Computed values

formula, method, formation energy [eV/atom]
vacancy-ordered double perovskite Cs2TeBr6, vdW-DF3-opt2, -1.14